crystal  space group  functional  lattice parameter a [angstrom]  length of lattice vector c [angstrom]
hexagonal DyP6V6  P6/mmm, hexagonal  PBE  5.158  7.828